* ZrIn$_2$Br$_6$ (space group P2$_1$/c, #14): r²SCAN+rVV10 energy required to release solid Br 1.62 eV/atom, relative mass loss Δm/m$_0$ for the first Br removal step 30.0 %
* LaTeBr (space group Pnma): r²SCAN+D4 energy required to release solid Br 2.55 eV/atom, relative mass loss Δm/m$_0$ for the first Br removal step 23.1 %